| Compound | System | Method | Remark | Result |
|---|---|---|---|---|
| P63/mmc AlTi4N3(0001) on P213 CoSi(111) | - | r²SCAN+rVV10 | - | work of separation W_sep 5.04 J m⁻²; shortest interatomic distance across the interface 2.25 Å; contact potential difference -0.03 eV |
| Ga substituting for Ge at the NiGe(212)/Ge(001) interface | 0.78×10¹⁴ per cm² | r2SCAN | the contact is strongly strained; an idealized interface; this method failed its lab check | E(impurity at interface) − E(impurity in bulk Ge) -0.49 eV; dopant energy at the interface relative to that in bulk NiGe -0.18 eV |
| Pb(001) bonded to C(111) (diamond type) | - | r²SCAN+rVV10 | - | metal–substrate distance 2.95 Å |
| PtCoO2 on β-Ga2O3(010) | - | r²SCAN with HSE06 band edges | this method failed its lab check | electron barrier height 1.18 eV; hole barrier height 3.01 eV |
| ZnGa2O4(100)/orthorhombic BaTiO3(100) | - | r²SCAN+rVV10 with HSE06 band edges | - | VBM of the film relative to the substrate -1.67 eV; CBM of the film relative to the substrate -0.77 eV |
| Rh(111) bonded to litharge-structured SnO(001) | - | r²SCAN+rVV10 | - | metal–substrate distance 2.21 Å |
| CaPtO3(110)/ScNbO4(110) | - | r²SCAN+rVV10 with HSE06 band edges | - | VBM of the film relative to the substrate 1.29 eV; CBM of the film relative to the substrate -0.74 eV |
| NiAs(10-10)/ZrTe(10-10) junction | - | r²SCAN+rVV10 | - | work of separation W_sep 0.38 J m⁻²; shortest interatomic distance across the interface 2.97 Å; contact potential difference 0.39 eV |
| a-Be0.5Si0.5O1.09N0.27/Ge insulator-semiconductor interface | - | dielectric-dependent PBE0 | a learned potential made the glass; this method failed its lab check | calculated insulator bandgap E_g 7.398 eV |
| MgSiAs2(110)/CuGaSe2(110) | - | r²SCAN+rVV10 with HSE06 band edges | this method missed its lab check | VBM of the film relative to the substrate -0.16 eV; CBM of the film relative to the substrate 0.23 eV |
| Pd7Se4(100)/La2Hf2O7(110) junction | - | r²SCAN+rVV10 | - | shortest interatomic distance across the interface 2.11 Å; interface dipole (ID) 1.21 eV |
| SrCaGe(001)/SnO2(100) junction | - | r²SCAN+rVV10 | - | work of separation W_sep 2.43 J m⁻²; shortest interatomic distance across the interface 1.99 Å; interface dipole (ID) -3.28 eV |
| 2D heterostructure ZrS2/W0.25Mo0.75Te2 | - | r²SCAN+rVV10 with HSE06 band edges | unreliable, as it has next to no gap | CBM of the top layer relative to the bottom layer -1.166 eV |
| ScIr2 on GaP(110) | - | r2SCAN | - | specific interface energy γ_i 0.22 J m⁻² |
| NiGe(011)/MgGeN2(100) junction | - | r²SCAN+rVV10 | - | shortest interatomic distance across the interface 1.91 Å; interface dipole (ID) 0.93 eV |
| Cu3Al(001)/YCu5(10-10) junction | - | r²SCAN+rVV10 | - | work of separation W_sep 3.09 J m⁻²; shortest interatomic distance across the interface 2.42 Å; contact potential difference 1.36 eV |
| P-4m2 AlGaAs2(112) [zincblende (110)] on I-42d CdSnP2(110), fit 3 | - | HSE06 | not checked against measurements | VBM of the film relative to the substrate 0.02 eV; CBM of the film relative to the substrate 0.58 eV |
| Pt3Sn/3C-SiC(110) interface | - | r²SCAN with HSE06 band edges | this method failed its lab check | electron barrier height 0.39 eV; hole barrier height 1.83 eV |
| P213 PtAl(110) on Pbam Ca2SnO4(101) | - | r²SCAN+rVV10 | - | shortest interatomic distance across the interface 1.75 Å; interface dipole (ID) 1.74 eV |
| I-4 InPS4(100) on Pm-3m SrMnO3(111) | - | r²SCAN+rVV10 with HSE06 band edges | - | VBM of the film relative to the substrate 1.23 eV; CBM of the film relative to the substrate 2.74 eV |
| amorphous SiO2/largely crystalline HfO2 with an oxide layer of 75% Mo and 25% Sc | - | r2SCAN | a learned potential made the glass | gate threshold voltage shift -0.142 V; thickness increase 3.922 Å; energy per cation with respect to the bulk crystalline oxide -0.097 eV |
| MgTe0.1875S0.8125/CdS grown on Hg0.25Zn0.75Se(001) | - | HSE06+SOC | - | CBM of the second layer relative to the first layer -1.397 eV; VBM of the first layer relative to the second layer 0.261 eV; calculated band gap of the first layer 3.224 eV; calculated band gap of the second layer 2.087 eV |
| KNb0.75Ta0.25O3/PbSnO3 grown on PbSnO3(001) | - | a dielectric-dependent hybrid+SOC | this method failed a lab check: barrier for electrons | CBM of the second layer relative to the first layer 0.463 eV |
| SnO2(100)/InSb(110) junction | - | r²SCAN+rVV10 | - | work of separation W_sep 0.94 J m⁻²; shortest interatomic distance across the interface 2.16 Å; interface dipole (ID) 1.44 eV |